crystal & symmetry & system & theory & remark & result \\
\hline
CdZnTe₂ & P-4m2 & -2.4% biaxial strain in the (110) plane & PBE & - & harmonic mean of the directional hole effective masses 0.174 m_0; energy difference ΔE with respect to the unstrained lattice 5.450 meV/atom; half-trace of the in-plane stress tensor (compression negative) -1.152 GPa \\
Pb₆S₅Se & P-3m1 & +4.5% biaxial strain in the (0001) plane & revPBE & doubtful: the gap is so narrow that the bands may be inverted & harmonic mean of the directional hole effective masses 0.174 m_0 \\
Sc₂GaB₃N₆ & Cm & - & PBEsol & doubtful & harmonic mean of the directional hole effective masses 0.690 m_0 \\
wurtzite MgO & - & at 3 GPa & SCAN & - & harmonic mean of the directional hole effective masses 0.907 m_0 \\
MgZn4S5 & R3m & - & mBJ & - & harmonic mean of the directional hole effective masses 0.685 m_0 \\
Ga₃Al₅N₈ & Cm & -1.5% biaxial strain in the (001) plane, other dimensions held & PBE & - & harmonic mean of the directional hole effective masses 0.658 m_0 \\
Ba₂Ca₃As₂O₂ & I4/mmm & - & PBEsol & - & harmonic mean of the directional hole effective masses 0.839 m_0; arithmetic mean of the Voigt and Reuss shear moduli 29.32 GPa; Young's modulus E in the Hill approximation 73.19 GPa; second-order elastic constant C11 103.5 GPa; second-order elastic constant C12 43.80 GPa \\
ScNbO₄ & P-4m2 & on the lattice of YNbO4 & PBE & doubtful & harmonic mean of the directional hole effective masses 1.794 m_0 \\
La4Y2O9 & C2/m & at 10 GPa & PBEsol & doubtful & harmonic mean of the directional hole effective masses 1.547 m_0 \\
Sr₂HfTiO₆ & Amm2 & started as Amm2 & PBEsol+U & doubtful & harmonic mean of the directional hole effective masses 1.354 m_0 \\
Sc₅In₂N₇ & C2/m & -2.25% biaxial strain in the (001) plane & r²SCAN & doubtful & harmonic mean of the directional hole effective masses 0.515 m_0; energy difference ΔE with respect to the unstrained lattice 18.33 meV/atom \\
Ge₂SeTe & Pmn2₁ & - & r2SCAN+rVV10 & - & harmonic mean of the directional hole effective masses 0.203 m_0 \\
beta-Zr₂N₂S & - & +3% uniaxial strain along [1-100] & LDA & - & harmonic mean of the directional hole effective masses 0.462 m_0; energy difference ΔE with respect to the unstrained lattice 7.619 meV/atom; σ_uniaxial (tensile > 0) 5.854 GPa \\
Zr₃GeO₈ & Cmmm & - & LDA (VWN) & - & harmonic mean of the directional hole effective masses 2.081 m_0 \\
Sc2GaAlO6 & Cm & - & PBEsol & doubtful & harmonic mean of the directional hole effective masses 3.760 m_0 \\
CsCl-type KI & - & - & PBEsol & - & harmonic mean of the directional hole effective masses 0.771 m_0 \\
Sc₅Al₃N₈ & R-3m & - & r²SCAN & - & harmonic mean of the directional hole effective masses 0.449 m_0 \\
CdZnSe2 & Cm & - & PBEsol & - & harmonic mean of the directional hole effective masses 0.204 m_0 \\
Ga3AlP4 & Amm2 & +2% biaxial strain in the (001) plane, other dimensions held & PBE & - & harmonic mean of the directional hole effective masses 0.212 m_0; energy difference ΔE with respect to the unstrained lattice 8.949 meV/atom; half-trace of the in-plane stress tensor (compression negative) 3.291 GPa \\
CuMnO₂ & P-1 & at 4.5 GPa & AM05 & doubtful & harmonic mean of the directional hole effective masses 2.136 m_0 \\
wurtzite AlN & P63mc & -1% uniaxial strain along [0001] & PBE+D2 & - & harmonic mean of the directional hole effective masses 0.665 m_0; energy difference ΔE with respect to the unstrained lattice 1.142 meV/atom; σ_uniaxial (tensile > 0) -3.378 GPa \\
Ba₂LaNbO₆ & C2/m & +2% biaxial strain in the (100) plane & PBE & doubtful & harmonic mean of the directional hole effective masses 2.551 m_0 \\
B₂O₃-I & - & - & PW91 & doubtful & harmonic mean of the directional hole effective masses 3.408 m_0 \\
CsRbSCl6 & P4/nmm & - & LDA & doubtful & harmonic mean of the directional hole effective masses 2.452 m_0 \\
ZrSSe & - & atomically thin sheet & LDA & - & harmonic mean of the directional hole effective masses 0.185 m_0 \\
Li₂GeO₃ & Cmc2₁ & +0.5% biaxial strain in the (010) plane & PBE & doubtful & harmonic mean of the directional hole effective masses 2.952 m_0 \\
Ge4P2BrCl & - & sheet, +6% uniaxial strain in its plane, at right angles to a shortest lattice vector & LDA & doubtful & harmonic mean of the directional hole effective masses 0.494 m_0 \\
InGaAlN₃ & Cm & - & PBE & - & harmonic mean of the directional hole effective masses 0.349 m_0; arithmetic mean of the Voigt and Reuss shear moduli 82.11 GPa; Young's modulus E in the Hill approximation 209.8 GPa \\
Pb₅SnS₄Se₂ & C2/m & +1.5% uniaxial strain along [010] & r²SCAN & - & harmonic mean of the directional hole effective masses 0.145 m_0 \\
Li2PdP2O7 & Imma & +1.5% uniaxial strain along [100] & PBE & doubtful & harmonic mean of the directional hole effective masses 1.444 m_0 \\
InAl5Sb6 & P31m & - & PBE & - & harmonic mean of the directional hole effective masses 0.160 m_0 \\
Pb₂Se₂VO₈Cl & P2₁ & at 6 GPa & LDA & doubtful & harmonic mean of the directional hole effective masses 2.601 m_0 \\